1. bare (0001) face of low quartz (SiO2) terminated by siloxane groups, reaction NH3 → NH2* + H* (dissociative adsorption), 1.44 nm² surface cell: r2SCAN+rVV10 (remark: another bond may react more easily; may be largely strain; charges from the smooth valence density) total Bader charge of the atoms that came from the gas (with the products adsorbed) -0.08 e
2. TiF4* → TiF3* + F* on Al-terminated Al3Ti(110) with 15.0 F nm⁻² preadsorbed, 1.4 nm² surface supercell: harmonic transition-state theory on rev-vdW-DF2 (remark: this method missed its lab check on clean surfaces' barriers; the surface itself rearranges; an adsorbed state may be short-lived; the layer has a lower arrangement that the search missed; the layer rearranges into a higher form than its reference, and a lower one may exist; may include a further rebuilding of the surface; a lower path, on which other bonds change too, may exist; only an estimate, as no saddle converged; may be too fast, as any rise to the separated fragments isn't counted) log10 of the forward rate constant in s⁻¹ (200 °C) -15.3, log10 of the forward rate constant in s⁻¹ (300 °C) -10.6, log10 of the forward rate constant in s⁻¹ (400 °C) -7.3